DFT results

- cubic Y2O3 [Ia-3], Hf on Y's site, charge -1, on the Y site with 6 O at 2.25 to 2.33 Å: DFT-r2SCAN (remark: such values missed their lab check) mean O 1s BE shift vs. defect-free bulk in the initial-state approximation (2 atoms 2.1 Å from the defect centre, lower-valued of 2 groups at this distance) -0.07 eV, O 1s BE(defective) − BE(pristine), initial state only, single atom, higher-valued of 2 kinds of site at 2.1 Å from the defect centre 0.02 eV, initial-state shift in O 1s core-electron binding energy (ΔCEBE) from its perfect-crystal value, for a single atom 2.2 Å from the defect center 0.04 eV, initial-state shift in O 1s core-electron binding energy (ΔCEBE) from its perfect-crystal value, for a single atom 2.3 Å from the defect center -0.16 eV, initial-state shift in O 1s core-electron binding energy (ΔCEBE) from its perfect-crystal value, for a single atom 2.8 Å from the defect center -0.61 eV, initial-state shift in O 1s core-electron binding energy (ΔCEBE) from its perfect-crystal value, for a single atom 4.0 Å from the defect center -0.34 eV
- beta-Ga2O3 [C2/m], (Li_{i} + Li_{Ga}) complex, defect charge -1, Ga site with CN = 6, host d(Ga–O) = 1.94–2.08 Å: DFT-r2SCAN (remark: such values missed their lab check) mean initial-state O 1s binding energy shift of 2 atoms at 1.8 Å from the defect centre, relative to the pristine crystal -1.13 eV, initial-state shift in O 1s core-electron binding energy (ΔCEBE) from its perfect-crystal value, for a single atom 1.9 Å from the defect center -0.82 eV, initial-state ΔEB(O 1s), defective minus perfect crystal, for a single atom 2.5 Å from the defect centre (lower signed value of 2 site types there) -1.39 eV, initial-state ΔEB(O 1s) w.r.t. perfect crystal (avg. of 2 atoms at r = 2.5 Å from defect center, higher-valued of 2 site types at this r) -0.93 eV, initial-state shift in O 1s core-electron binding energy (ΔCEBE) from its perfect-crystal value, for a single atom 3.0 Å from the defect center -0.01 eV, initial-state shift in O 1s core-electron binding energy (ΔCEBE) from its perfect-crystal value, for a single atom 4.1 Å from the defect center -0.31 eV
- m-HfO2, (Sc_{Hf} + S_{O}) complex, defect charge +1, O site with CN = 3, host d(O–Hf) = 2.04–2.14 Å: DFT-r2SCAN (remark: such values missed their lab check) initial-state shift in O 1s core-electron binding energy (ΔCEBE) from its perfect-crystal value, for a single atom 1.9 Å from the defect center 2.35 eV, initial-state shift in O 1s core-electron binding energy (ΔCEBE) from its perfect-crystal value, for a single atom 2.3 Å from the defect center 0.22 eV, initial-state shift in O 1s core-electron binding energy (ΔCEBE) from its perfect-crystal value, for a single atom 2.4 Å from the defect center 0.03 eV, initial-state shift in O 1s core-electron binding energy (ΔCEBE) from its perfect-crystal value, for a single atom 2.6 Å from the defect center -0.05 eV, initial-state shift in O 1s core-electron binding energy (ΔCEBE) from its perfect-crystal value, for a single atom 3.2 Å from the defect center 0.30 eV, initial-state O 1s core-level binding energy shift relative to pristine bulk for an atom 3.3 Å from the defect center (3rd highest value among 3 inequivalent site types at that distance) 0.12 eV
- HfSiO4 [I41/amd], Ti on Hf's site next to a vacancy of Hf, charge 0: DFT-r2SCAN (remark: such values missed their lab check) initial-state shift in O 1s core-electron binding energy (ΔCEBE) from its perfect-crystal value, for a single atom 1.2 Å from the defect center 0.00 eV, initial-state shift in O 1s core-electron binding energy (ΔCEBE) from its perfect-crystal value, for a single atom 1.9 Å from the defect center 1.94 eV, ΔEB(O 1s) relative to the perfect crystal (initial state, mean of 2 atoms 2.6 Å from the defect centre, 3rd highest value among 3 kinds of site there) 0.01 eV, O 1s BE shift vs. defect-free bulk in the initial-state approximation (single atom 2.6 Å from the defect centre, 2nd highest in value of 3 environments at this distance) 0.33 eV, initial-state ΔEB(O 1s), defective minus perfect crystal, for a single atom 2.6 Å from the defect centre (highest signed value of 3 site types there) 2.06 eV, initial-state shift in O 1s core-electron binding energy (ΔCEBE) from its perfect-crystal value, for a single atom 2.8 Å from the defect center -1.30 eV
- bixbyite In2O3 [Ia-3], Mg on In's site next to Zn on In's site, charge 0, on the In site with 6 O at 2.13 to 2.23 Å: DFT-r2SCAN (remark: such values missed their lab check) initial-state ΔEB(O 1s), defective minus perfect crystal, for a single atom 3.1 Å from the defect centre (lower signed value of 2 site types there) -0.12 eV, O 1s BE(defective) − BE(pristine), initial state only, single atom, higher-valued of 2 kinds of site at 3.1 Å from the defect centre 1.91 eV, initial-state shift in O 1s core-electron binding energy (ΔCEBE) from its perfect-crystal value, for a single atom 3.5 Å from the defect center -0.29 eV, initial-state shift in O 1s core-electron binding energy (ΔCEBE) from its perfect-crystal value, for a single atom 3.8 Å from the defect center -0.12 eV, initial-state shift in O 1s core-electron binding energy (ΔCEBE) from its perfect-crystal value, for a single atom 5.7 Å from the defect center 0.39 eV, initial-state shift in O 1s core-electron binding energy (ΔCEBE) from its perfect-crystal value, for a single atom 6.0 Å from the defect center 0.33 eV
- α-Al2O3 [R-3c], Cl on O's site next to Ge on Al's site, charge -2: DFT-r2SCAN (remark: such values missed their lab check) initial-state ΔEB(O 1s), defective minus perfect crystal, for a single atom 2.1 Å from the defect centre (lower signed value of 2 site types there) -1.38 eV, O 1s BE(defective) − BE(pristine), initial state only, single atom, higher-valued of 2 kinds of site at 2.1 Å from the defect centre -1.16 eV, initial-state ΔEB(O 1s), defective minus perfect crystal, for a single atom 2.5 Å from the defect centre (lower signed value of 2 site types there) -1.91 eV, O 1s BE(defective) − BE(pristine), initial state only, single atom, higher-valued of 2 kinds of site at 2.5 Å from the defect centre -1.73 eV, initial-state shift in O 1s core-electron binding energy (ΔCEBE) from its perfect-crystal value, for a single atom 2.7 Å from the defect center -0.57 eV, initial-state shift in O 1s core-electron binding energy (ΔCEBE) from its perfect-crystal value, for a single atom 3.1 Å from the defect center -1.50 eV
- α-BeO, (Li_{Be} + F_{O}) complex, q = 0: DFT-r2SCAN (remark: such values missed their lab check) initial-state shift in O 1s core-electron binding energy (ΔCEBE) from its perfect-crystal value, for a single atom 2.2 Å from the defect center -0.89 eV, mean initial-state O 1s binding energy shift of 2 atoms at 2.3 Å from the defect centre, relative to the pristine crystal -0.97 eV, mean initial-state O 1s binding energy shift of 2 atoms at 3.2 Å from the defect centre, relative to the pristine crystal 0.29 eV, mean initial-state O 1s binding energy shift of 2 atoms at 3.4 Å from the defect centre, relative to the pristine crystal 0.28 eV
- Mg1 O1, (Ti_{Mg} + Li_{Mg}) complex, q = +1: DFT-r2SCAN (remark: such values missed their lab check) initial-state shift in O 1s core-electron binding energy (ΔCEBE) from its perfect-crystal value, for a single atom 1.4 Å from the defect center 1.38 eV, initial-state shift in O 1s core-electron binding energy (ΔCEBE) from its perfect-crystal value, for a single atom 1.5 Å from the defect center 1.38 eV, mean initial-state O 1s binding energy shift of 2 atoms at 2.5 Å from the defect centre, relative to the pristine crystal 1.44 eV, mean initial-state O 1s binding energy shift of 2 atoms at 2.6 Å from the defect centre, relative to the pristine crystal -0.03 eV, mean O 1s BE shift vs. defect-free bulk in the initial-state approximation (2 atoms 3.3 Å from the defect centre, lower-valued of 2 groups at this distance) -0.07 eV, initial-state ΔEB(O 1s) w.r.t. perfect crystal (avg. of 2 atoms at r = 3.3 Å from defect center, higher-valued of 2 site types at this r) 1.21 eV
- monoclinic ZrO2 [P21/c], (Mg_{Zr} + C_{O}) complex, defect charge -2, O site with CN = 3, host d(O–Zr) = 2.05–2.16 Å: DFT-r2SCAN (remark: such values missed their lab check) initial-state ΔEB(O 1s), defective minus perfect crystal, for a single atom 3.3 Å from the defect centre (lower signed value of 2 site types there) -0.42 eV, O 1s BE(defective) − BE(pristine), initial state only, single atom, higher-valued of 2 kinds of site at 3.3 Å from the defect centre -0.32 eV, initial-state shift in O 1s core-electron binding energy (ΔCEBE) from its perfect-crystal value, for a single atom 3.5 Å from the defect center -0.33 eV, mean initial-state O 1s binding energy shift of 2 atoms at 3.8 Å from the defect centre, relative to the pristine crystal -0.69 eV
- O4 Si1 Zr1 [I41/amd], (V_{O} + P_{Si}) complex, q = -3: DFT-r2SCAN (remark: such values missed their lab check) initial-state ΔEB(O 1s), defective minus perfect crystal, for a single atom 3.4 Å from the defect centre (lower signed value of 2 site types there) -1.00 eV, O 1s BE(defective) − BE(pristine), initial state only, single atom, higher-valued of 2 kinds of site at 3.4 Å from the defect centre -0.90 eV, initial-state shift in O 1s core-electron binding energy (ΔCEBE) from its perfect-crystal value, for a single atom 3.5 Å from the defect center -0.88 eV, initial-state shift in O 1s core-electron binding energy (ΔCEBE) from its perfect-crystal value, for a single atom 3.8 Å from the defect center -0.76 eV, initial-state shift in O 1s core-electron binding energy (ΔCEBE) from its perfect-crystal value, for a single atom 3.9 Å from the defect center -0.83 eV, initial-state shift in O 1s core-electron binding energy (ΔCEBE) from its perfect-crystal value, for a single atom 4.2 Å from the defect center -1.05 eV
- antiferrodistortive SrTiO3, (V_{Ti} + F_{O}) complex, charge -3, on the O site with 2 Ti at 1.96 Å and 4 Sr at 2.67–2.85 Å: DFT-r2SCAN (remark: such values missed their lab check) mean initial-state O 1s binding energy shift of 4 atoms at 2.3 Å from the defect centre, relative to the pristine crystal -0.55 eV, initial-state shift in O 1s core-electron binding energy (ΔCEBE) from its perfect-crystal value, for a single atom 3.1 Å from the defect center -0.49 eV, initial-state ΔEB(O 1s), defective minus perfect crystal, for a single atom 3.4 Å from the defect centre (lower signed value of 2 site types there) -0.01 eV, initial-state ΔEB(O 1s) w.r.t. perfect crystal (avg. of 2 atoms at r = 3.4 Å from defect center, higher-valued of 2 site types at this r) 0.07 eV, initial-state shift in O 1s core-electron binding energy (ΔCEBE) from its perfect-crystal value, for a single atom 3.5 Å from the defect center -0.01 eV
- cubic Sc2O3 [Ia-3], (V_{O} + Zr_{Sc}) complex, defect charge -1, Sc site with CN = 6, host d(Sc–O) = 2.08–2.16 Å: DFT-r2SCAN (remark: such values missed their lab check) mean O 1s BE shift vs. defect-free bulk in the initial-state approximation (2 atoms 3.5 Å from the defect centre, lower-valued of 2 groups at this distance) -0.21 eV, O 1s BE(defective) − BE(pristine), initial state only, single atom, higher-valued of 2 kinds of site at 3.5 Å from the defect centre -0.13 eV, mean initial-state O 1s binding energy shift of 2 atoms at 3.6 Å from the defect centre, relative to the pristine crystal -0.21 eV, initial-state shift in O 1s core-electron binding energy (ΔCEBE) from its perfect-crystal value, for a single atom 3.7 Å from the defect center -0.33 eV, initial-state shift in O 1s core-electron binding energy (ΔCEBE) from its perfect-crystal value, for a single atom 4.8 Å from the defect center -0.34 eV, initial-state shift in O 1s core-electron binding energy (ΔCEBE) from its perfect-crystal value, for a single atom 5.6 Å from the defect center -0.34 eV
- low quartz (SiO2), (Li_{i} + Al_{Si}) complex, q = 0: DFT-r2SCAN (remark: such values missed their lab check) mean initial-state O 1s binding energy shift of 2 atoms at 1.3 Å from the defect centre, relative to the pristine crystal -0.64 eV, initial-state shift in O 1s core-electron binding energy (ΔCEBE) from its perfect-crystal value, for a single atom 2.6 Å from the defect center -1.23 eV, initial-state shift in O 1s core-electron binding energy (ΔCEBE) from its perfect-crystal value, for a single atom 2.7 Å from the defect center -1.24 eV, mean initial-state Si 2p binding energy shift of 2 atoms at 2.7 Å from the defect centre, relative to the pristine crystal -0.27 eV, mean initial-state O 1s binding energy shift of 2 atoms at 3.1 Å from the defect centre, relative to the pristine crystal 0.78 eV, mean initial-state O 1s binding energy shift of 2 atoms at 3.5 Å from the defect centre, relative to the pristine crystal 0.00 eV